Calculated properties

Formula	Space group	Theory	Bulk modulus B [GPa]
Ca3SiO4Cl2	No. 14	r2SCAN	45
CoPt5	P4/mmm	r2SCAN	253
NiMn2Fe3P6O24	No. 1	r²SCAN+U	115
MnZr3N	No. 63	r2SCAN	120
Al3Ru4Mn	No. 123	r2SCAN	221
Sn2InTe4	No. 122	r²SCAN+rVV10	29
Ca2CrMoO6	P21/c	r²SCAN+U	182
Bi2RhCa2	No. 12	r²SCAN+rVV10	52